DFT results

When a (110)-oriented cubic MnNi₂Zn surface (Fm-3m, #225) (t_film = 8.0 Å) is calculated with DFT-LDA, the work function Φ is 4.96 eV.
When a (010)-oriented monoclinic Sc₅MoN₆ surface (C2/m, #12) (t_film = 14.0 Å) is calculated with DFT (PBEsol), the work function Φ is 2.56 eV.